Formula	Space group	System	Theory	Remark	Result
PbFe2P4O14	#2	-	r²SCAN	not the ground state	largest local spin magnetic moment μ_spin 4.129 μ_B
YSc2O4	Cmcm	P substituting for O (next to 2 Sc and 2 Y), 1 in 24	HSE	-	mean density of states in a window of roughly ±0.4 eV centred on EF 0.113 states/eV per atom
stannite Cu2HgGeS4	-	Co at the Ge position (CoGe), 1 in 5	GGA-PBEsol	-	ΔE_sub 0.74 eV
Sc6C2Bi3	I4/mmm	(101) surface, 4.3 Å film	r²SCAN	-	mean nearest-neighbor separation 2.370 Å; film thickness (nucleus to nucleus) 3.131 Å; smallest interatomic separation 2.088 Å
tin germanide SnGe2	#141	(0 0 1)-oriented surface, 18.0 Å film, hydrogen-capped	r2SCAN+D3(BJ)+SOC	-	conduction band minimum below the vacuum level 4.26 eV
intermetallic AuInSn	#216	-	PBEsol+D3(BJ)	-	mean density of states in a window of roughly ±0.2 eV centred on EF 0.356 states/eV per atom; mean magnitude of the group velocity on the Fermi surface 10.61 10⁵ m/s
intermetallic Cr2MoCo5	#65	-	PET-OMat-S (machine-learned potential)	-	VRH shear modulus G 111.7 GPa; polycrystalline Young's modulus (Hill) 286.4 GPa; highest zone-center phonon frequency of the computed cell 269.0 cm^-1; νH 0.281; polycrystalline longitudinal elastic wave velocity vl 6.347 km/s; transverse wave speed cT in a polycrystalline solid 3.500 km/s
Mg9Si5	P63/m	Al substituting for Mg (11-fold site), 1 in 18	r²SCAN	-	ΔE_sub 1.02 eV
hafnium tungsten ruthenium oxide HfW2RuO8	#35	Cl at the O position (ClO) (site 1 of 4), 1 in 16	DFT-LDA	-	mean density of states in a window of roughly ±0.4 eV centred on EF 0.388 states/eV per atom
lanthanum nickel ruthenium germanide LaNiRuGe2	#119	neutral Ge-on-Ru antisite defect (GeRu), 25-atom cell, from the pure elements	r²SCAN	-	formation enthalpy 1.09 eV
Cu2Cd3HgGa2Se8	#5	-	PET-OMat-S (machine-learned potential)	-	transverse wave speed cT in a polycrystalline solid 1.871 km/s; θD from elastic constants 210.3 K
zinc-blende InAs	F-43m	S substituting for As, 1 in 16	GGA-PBEsol	-	calculated HOMO-LUMO gap 0.000 eV
intermetallic BaIrGa6	#123	neutral Ga-on-Ir antisite defect (GaIr), 32-atom cell, from the pure elements	r2SCAN+SOC	doubtful: it includes the strain energy of another functional's geometry	formation enthalpy 0.92 eV
Mg6SiO8	#225	-	PBE0	-	calculated largest energy gap near the Fermi level 7.593 eV; calculated HOMO-LUMO gap 7.593 eV
La8Ni6CO15	C2/m	-	GGA-PBEsol	-	mean density of states in a window of roughly ±0.4 eV centred on EF 0.360 states/eV per atom; spin polarisation near the Fermi level -11.54 %; largest local spin magnetic moment μ_spin 0.476 μ_B
intermetallic NbNi2(0 0 1) surface	#139	11.7 Å film	DFT-LDA	doubtful: it includes the strain energy of another functional's geometry	γ_surf 2.81 J m-2
intermetallic MnAgAl2(1 1 0) surface	#123	7.9 Å film	r²SCAN	-	work function Φ 4.59 eV
intermetallic Pd3Au4Cu	#12	neutral Pd vacancy defect (VPd) (next to 8 Au and 4 Pd), 32-atom cell	r²SCAN	doubtful: the average over energy may be far from the value at the Fermi level itself, and can even change the other way	mean density of states in a window of roughly ±0.4 eV centred on EF 0.422 states/eV per atom
strontium aluminum hydride SrAl2H2	#164	(11-20)-oriented surface, 6.8 Å film	PET-MAD-S 1.6 (machine-learned potential)	-	γ_surf 1.00 J m-2
Ca3Mg4Ge4	C2/m	neutral Mg vacancy, 33-atom cell	DFT-LDA	-	mean density of states in a window of roughly ±0.4 eV centred on EF 0.243 states/eV per atom
intermetallic RhCu4Zn5	#123	-	GGA-PBEsol	-	volume 12.5 A^3/atom
cadmium tin selenide CdSnSe2	#2	neutral Sn vacancy defect (VSn) (site 2 of 2), 24-atom cell, from the pure elements	HSE	doubtful: it includes the strain energy of another functional's geometry	formation enthalpy 0.64 eV
lithium rhodium selenide LiRhSe2	#164	-	DFT-LDA	doubtful: it includes the strain energy of another functional's geometry	formation energy -0.75 eV atom⁻¹
NaTaOCl4	-	neutral Na vacancy defect (VNa) in a sheet, 28-atom cell, from the pure elements	GGA-PBEsol	-	formation enthalpy 4.50 eV